Simulation summary

Crystal	Space group	Theory	Bulk modulus [GPa]
Cd2HgS2Se	Imm2	Stillinger-Weber (force field)	59
In5GaPAs5	P3m1	PET-OMat-S+D3(BJ) (machine-learned potential)	56